Pd2Pb (P63/mmc), +2% biaxial strain in the (0001) plane / DFT-r2SCAN / energy difference ΔE with respect to the unstrained lattice: 10.81 meV per atom / ⟨σ_∥⟩ (tension positive): 4.536 GPa
SrClI (C2/m, no. 12) / PBEsol+D3(BJ) / modulus of rigidity (Hill average): 8.61 GPa / Hill Young's modulus E_H: 23.30 GPa / ν_H: 0.353
PtNi4In (P-6m2) / DFT-PBEsol / cell length a: 4.196 Å / lattice parameter c: 5.048 Å / crystal density: 11.75 g/cm^3 / mean nearest-neighbour distance: 2.424 Å
C2H6Zn (P2_1/c, no. 14), under an applied pressure of 4 GPa / r2SCAN+D4 / calculated E_g (direct): 4.873 eV
YTiZr6 (P-6m2, no. 187), at the lattice parameters of ScTiZr6 / SCAN+rVV10 / electronic DOS in a window of about ±0.2 eV centered on the Fermi energy: 0.692 states/eV per atom
Cs2MnF4 (cesium tetrafluoromanganate(II)) (I4/mmm, no. 139) / DFT-r2SCAN / incompressibility: 38 GPa
Pd2CuSn4 (R-3m, no. 166), +1% (11-20) biaxial strain / DFT-r2SCAN / lattice parameter c: 27.49 Å / crystal density: 8.507 g/cm^3 / mean nearest-neighbour distance: 2.684 Å / minimum first-shell distance around Cu: 2.616 Å / largest Cu–ligand distance in the first coordination shell: 2.784 Å / lattice strain Δd/d_0 of the (11-20) planes: -1.218 %
Mg2InBi5 (I4/mmm, no. 139) / DFT-r2SCAN (remark: doubtful: it relaxed to a cell whose proportions differ from the given one's by over 8%) / V/N: 29 Å^3/atom
MnCu3Zn4 (P4/mmm, no. 123), +1.5% (100) biaxial strain / WC / magnetic moment: 0.3 μB/atom
AlSb (aluminium antimonide) / SCAN / calculated bandgap energy: 1.4 eV; vs experimental value: band gap = 1.58 eV (indirect)
Lu3CAs (Cmcm) / PET-OMat-S (machine-learned potential) / incompressibility: 89 GPa
La4FeCuCo2Ge8 (Cm, no. 8), under an applied pressure of 2.5 GPa / DFT-r2SCAN / V/N: 19 Å^3/atom
ordered Mg0.25Cd0.75Te (I-42m, no. 121), +1.5% (110) biaxial strain / DFT (LDA) / calculated bandgap energy: 0.7 eV
SrLaAgZn (Cm, no. 8) / DFT-r2SCAN / crystal density: 5.620 g/cm^3 / mean nearest-neighbour distance: 3.036 Å / cell length a: 12.21 Å / lattice parameter b: 9.762 Å / lattice parameter c: 8.585 Å / conventional unit-cell parameter β: 112.6 degrees
Zr2MnIr2CuAl2 (Fmm2, no. 42), +1.5% (100) biaxial strain / DFT-r2SCAN / electronic DOS in a window of about ±0.4 eV centered on the Fermi energy: 0.391 states/eV per atom / energy difference ΔE with respect to the unstrained lattice: 6.604 meV per atom / ⟨σ_∥⟩ (tension positive): 4.596 GPa
Ti2Mo2AgCu5 (P4mm, no. 99) / PET-OMat-S (machine-learned potential) / enthalpy of formation: 0.1 eV per atom